First-principles data

1. V2Cr4Zn3C3 (C2/c): r²SCAN C 2p PDOS per atom integrated over occupied states 3.3, DOS-weighted average of E − EF over occupied C 2p states -4.95 eV
2. NiLa2S (Cmcm, orthorhombic): r²SCAN hyperbolic bandwidth 0.00 eV, absorptive part ε2 of the interband dielectric function averaged from 800 to 2500 nm 26